{"compound": "gaseous SiCl2(NEt2)", "system": "name: dichloro(diethylamido)silicon", "method": "binary-encounter-Bethe (BEB) theory on Hartree-Fock orbitals with an ωB97M-V threshold", "remark": "not checked against measurements", "total electron-impact ionization cross section at 8 eV [Å²]": 0.0604, "total electron-impact ionization cross section at 10 eV [Å²]": 0.342, "total electron-impact ionization cross section at 12 eV [Å²]": 0.744, "total electron-impact ionization cross section at 15 eV [Å²]": 2.40, "total electron-impact ionization cross section at 20 eV [Å²]": 7.12, "total electron-impact ionization cross section at 30 eV [Å²]": 14.1}